Simulation summary

Zr6RuSn2 [P-62m], neutral Zr-on-Sn antisite, 27-atom cell, from the pure elements by DFT (r2SCAN) => energy of formation 1.8 eV
Bi4Y5S [I4/m], neutral Y monovacancy (next to 4 Bi and 2 S), 30-atom simulation cell, with respect to the elemental phases by hybrid DFT (HSE06) (remark: doubtful: it includes the strain energy of another functional's geometry) => energy of formation 2.3 eV
Sc6ZrS8 [Fm-3m], neutral S vacancy (5-fold site), 30-atom cell, from the pure elements by r2SCAN+SOC (remark: doubtful: it includes the strain energy of another functional's geometry) => energy of formation 4.3 eV
TiZr3N4 [Cmmm], neutral N monovacancy (next to 2 Ti and 4 Zr), 32-atom simulation cell, with respect to the elemental phases by r2SCAN+SOC => energy of formation 3.2 eV
Nb5SiAs2 [C2/c], neutral H in an interstitial position, 32-atom simulation cell, with respect to the elemental phases by DFT-PBEsol (remark: doubtful: it relaxed to a cell whose proportions differ from the given one's by over 8%) => energy of formation 0.0 eV
AuPd4La2Sb3 [P-4m2], neutral Au self-interstitial, 30-atom simulation cell, with respect to the elemental phases by hybrid DFT (HSE06) (remark: doubtful: it includes the strain energy of another functional's geometry) => energy of formation 1.6 eV
Pd3Ir [I4/mmm], neutral Pd monovacancy (site 1 of 2), Ir-rich environment, 32 atoms per supercell by DFT-PBEsol => energy of formation 1.8 eV
Ge3Si11 [Cm], neutral Si monovacancy (site 3 of 11), Si-rich environment, 28 atoms per supercell by hybrid DFT (HSE06) (remark: doubtful: it includes the strain energy of another functional's geometry) => energy of formation 3.9 eV
Cd4RbP2As [R-3m], neutral P monovacancy, 32-atom simulation cell, with respect to the elemental phases by PET-OMat-S (machine-learned potential) => energy of formation 1.1 eV
AlPt2Cr [P4/mmm], neutral Al-on-Cr antisite defect, 32-atom simulation cell, with respect to the elemental phases by PET-OMat-S (machine-learned potential) => energy of formation -1.4 eV
Zn3CdCsAs3 [Pmm2], neutral As monovacancy (next to 2 Cd and 2 Zn), 32-atom simulation cell, with respect to the elemental phases by DFT (r2SCAN) => energy of formation 1.6 eV
Cd5S2Se3 [Cm], neutral Se vacancy (site 2 of 3), 30-atom cell, from the pure elements by DFT (r2SCAN) => energy of formation 3.0 eV